First-principles data

Ni-Ag-Au-Zn compound Ni6AgAuZn4 (I4/mmm, tetragonal) by HSE06 (remark: doubtful: it includes the strain energy of another functional's geometry) -> formation energy -0.09 eV per atom
Ta3Pb3C4Ge2 (Pmm2) by r²SCAN (remark: doubtful: it includes the strain energy of another functional's geometry) -> formation energy 0.87 eV per atom
Cu2CdSiSe2Te2 (Fmm2, orthorhombic) by TM (remark: doubtful: it includes the strain energy of another functional's geometry) -> formation energy -0.17 eV per atom
L12 ZrPt3 (Pm-3m) by HSE06 (remark: doubtful: it includes the strain energy of another functional's geometry) -> formation energy -1.23 eV per atom [measured: ZrPt3 (P63/mmc): formation enthalpy = -552 kJ/mol, or -1.43 eV/atom (298 K)]
H4CrNBr3 (P63, hexagonal) by PET-OMat-S (machine-learned potential) -> formation energy -0.67 eV per atom
Cu2HgSiO4 (Pmn21) by SOGGA -> formation energy -1.20 eV per atom
YScAu2Ge2 (yttrium scandium gold germanide) (P3m1, trigonal) by rev-vdW-DF2 -> formation energy -0.82 eV per atom
U-Pd-Sn compound UPdSn (P6/mmm, hexagonal) by optB86b-vdW -> formation energy -0.23 eV per atom
ZrW3SSe7 (Cm, monoclinic) by rev-vdW-DF2 -> formation energy -0.64 eV per atom
Ca-Mg-Hg-Al compound CaMgHg2Al2 (P-3m1, trigonal) by GGA-PBEsol -> formation energy -0.30 eV per atom
LiO (dilithium peroxide) (Fm-3m, cubic) by LDA -> formation energy -1.11 eV per atom [measured: Li2O2 (P63/mmc): formation enthalpy = -151.9 kcal/mol (298 K)]
Al5Ga3Sb4As4 (Cm) by PET-MAD-S 1.6 (machine-learned potential) -> formation energy -0.19 eV per atom
Na2AlH5 (sodium aluminum hydride) (P4/mmm, tetragonal) by mBEEF -> formation energy -0.21 eV per atom
La-Zn-In compound LaZn2In (Pmma, orthorhombic) by r²SCAN -> formation energy -0.46 eV per atom
ordered In2.5Al0.5N2P (R3, rhombohedral) by revTPSS (remark: doubtful: it includes the strain energy of another functional's geometry) -> formation energy 0.01 eV per atom
CoVAl (I4mm) by LDA (remark: doubtful: it includes the strain energy of another functional's geometry) -> formation energy -0.36 eV per atom
TiMnSe4 (titanium manganese selenide) (C2/m, monoclinic) by rVV10 -> formation energy -0.74 eV per atom
Pt-Cd-Al compound Pt6CdAl (P4/mmm, tetragonal) by r²SCAN -> formation energy -0.47 eV per atom
C5H4N2Se2 (P21/m) by LDA (remark: doubtful: it includes the strain energy of another functional's geometry) -> formation energy 0.02 eV per atom
Y5ScGa2O2 (Amm2) by GGA-PBEsol -> formation energy -1.53 eV per atom
Co-Rh-Pt-Ni compound CoRhPtNi (Pmmm, orthorhombic) by GGA-PBEsol -> formation energy 0.00 eV per atom
VNb2S3Se3 (P3m1, trigonal) by LDA (remark: doubtful: it includes the strain energy of another functional's geometry) -> formation energy -0.96 eV per atom
ordered YAl0.25In0.75O3 (P-1, triclinic) by OFR2 (remark: doubtful: it includes the strain energy of another functional's geometry) -> formation energy -2.84 eV per atom
YS (yttrium monosulphide) (P63/mmc, hexagonal), starting from the wurtzite structure by GGA-PBEsol -> formation energy -1.89 eV per atom
Y2Ru3Ag (R-3m) by BEEF-vdW -> formation energy -0.19 eV per atom
Ru2Mo2Si3Ge (P4mm) by GGA-PBEsol -> formation energy -0.36 eV per atom
Ga4Al3Sb4As3 (Imm2) by HSE06 -> formation energy -0.33 eV per atom
C15H10Se2 (P-1, triclinic) by r2SCAN+D3(BJ) -> formation energy 0.05 eV per atom
AlB2-type titanium diboride by HSE06 (remark: doubtful: it includes the strain energy of another functional's geometry) -> formation energy -1.16 eV per atom [measured: formation enthalpy = -323.84 kJ/mol, or -1.1188 eV/atom (AlB2 type, 298 K)]
SrGeN2O8 (C2/m, monoclinic) by GGA-PBEsol -> formation energy -0.95 eV per atom
Ga3BiTe2 (gallium bismuth telluride) (I4/mmm, tetragonal) by vdW-DF3-opt1 -> formation energy -0.13 eV per atom
MnRh3O8 (manganese rhodium oxide) (R-3m, rhombohedral) by rev-vdW-DF2 -> formation energy -1.02 eV per atom